{"compound": "N dangling bond (backed by two Si) with Se in place of the N near the interface of SiO2 on Si3N4", "system": "4.4 Å into the amorphous Si3N4 from interface 1", "method": "DFT (r2SCAN)", "remark": "one site in one model; not checked against measurements", "passivation reaction energy (negative if exothermic) exchanging atoms with trigonal Se and N2 molecules (Fermi level at mid-gap of amorphous Si3N4) [eV]": 0.33}